DFT results

## MnFeSn4 in I422, (112) slab
DFT (r2SCAN) results
work function: 4.25 eV